Calculated properties

Calculations on the reaction IrCp(CO)2* → Ir(CO)2* + (Cp)* on Ir(111) with rev-vdW-DF2 yield a breaking Ir-C bond distance at the TS of 2.40 Å, an abs(ν_imag) at the TS, rigid slab of 128 cm^-1, a net Bader charge of the adsorbate at the transition state of -0.21 e and a ZPE correction to the forward barrier of -0.05 eV.